Calculated properties

hybrid DFT (HSE06) predicts that a two-dimensional structure of Sn4Se3Te (at the lattice parameters of Ge4Se3Te) (remark: doubtful: the cells may differ in a second way, such as a distortion that only some of them made, so their differences needn't come from the stated change) has a mean electron effective mass of 0.43 m_e.
r2SCAN+rVV10 gives C8H6BrN3O2 (P-1, #2) (-2.4% (001) biaxial strain) (remark: doubtful) a mean electron effective mass of 3.59 m_e.
r2SCAN+D3(BJ) predicts that PSF3 (Pmn21) (at 4 GPa) has a mean electron effective mass of 0.66 m_e.
hybrid DFT (HSE06) gives tetragonal perovskite potassium metaniobate (+1% (110) biaxial strain) (remark: doubtful) a mean electron effective mass of 0.43 m_e.